- gas-phase reaction RuCp(dmpd) + H2 → RuCpH + Hdmpd, dmpd: 2,4-dimethylpentadienyl: r2SCAN-D4//PBE0-D3(BJ) (remark: not checked against measurements; the saddle lies below the separated products; oxidative addition wasn't searched) ΔH‡ (298 K), one step, relative to separated reactants 164.4 kJ mol⁻¹
- CH3I adsorbed on Ir(111): r2SCAN+rVV10//rev-vdW-DF2 (remark: the same calculation in rev-vdW-DF2 missed its lab check) binding energy to the surface (negative if bound) -1.26 eV, formation energy taking CH4(g), HI(g) and H2(g) as reference states -0.53 eV
- cubic carbon (Fd-3m, No. 227), substitutional Pt dopant (PtC), charge state -1, 3 unpaired electrons, free-carrier scattering neglected, defect concentration 1 × 10²⁰ cm⁻³: PBEsol (partly with r2SCAN force constants) + T-matrix and Boltzmann transport (remark: the same calculation in r2SCAN missed its lab check on dopants that give free carriers; leaves out scattering by the defect's spin or reorientation; from a small supercell, whose images affect the defect strongly) mean phonon-defect scattering rate at 4 THz (mass perturbation only) 38 ns⁻¹, mean phonon-defect scattering rate at 6 THz (mass perturbation only) 1500 ns⁻¹, mean phonon-defect scattering rate at 8 THz (mass perturbation only) 190 ns⁻¹, mean phonon-defect scattering rate at 12 THz (mass perturbation only) 69 ns⁻¹, mean phonon-defect scattering rate at 16 THz (mass perturbation only) 54 ns⁻¹, mean phonon-defect scattering rate at 24 THz (mass perturbation only) 80 ns⁻¹
- amorphous SiO2, reaction Si-O + H2S → Si-SH + H-O of one molecule with one Si-O bond, at one 1.63 Å bond picked for a low transition state, with the attacked Si bonded to 4 O, and the leaving O to 2 Si at an angle of 117° to the bond: rev-vdW-DF2 on r2SCAN+rVV10 geometries (remark: not checked against measurements; a learned potential made the glass) pre-reactive complex energy relative to the separated reactants (free molecule and empty glass) -0.19 eV